We ran r2SCAN meta-GGA on the lanthanum platinum germanide La2PtGe2 (No. 92) and found that its density is 8.25 g/cm3, its energy above the convex hull of competing phases is 30 meV per atom, its cohesive energy per atom is 5.34 eV per atom and its electronic density of states at the Fermi level N(EF) is 0.39 per eV per atom.
When CrCuLiMgO4 (No. 10) is calculated with r2SCAN+U, the modulus of rigidity (G) is 89 GPa and the modulus of elasticity is 224 GPa.
When CoCuMgNiSe4 (No. 194) is calculated with r2SCAN+rVV10, the E_form is -0.53 eV per atom.
When Pb2ZrO5 (P212121) is calculated with r2SCAN+rVV10, the density is 8.55 g/cm3, the energy above the convex hull of competing phases is 55 meV per atom and the cohesive energy per atom is 5.40 eV per atom.
We ran r2SCAN+rVV10 on the silver gold selenide AgAu5Se3 (No. 164) and found that its E_form is 0.05 eV per atom.
We ran r2SCAN meta-GGA on the copper molybdenum oxide Cu2MoO5 (No. 12) and found that its density is 4.72 g/cm3 and its cohesive energy per atom is 4.85 eV per atom.
We ran derived from r2SCAN and from diffusion Monte Carlo on cohesion (with LDA's fixed nodes) on Be4N4Si (No. 25) and found that its cohesive energy per unit volume from diffusion Monte Carlo is 0.731 eV/Å³.
When BCrF6 (No. 2) is calculated with r2SCAN+U, the V/N is 11.8 Å^3/atom.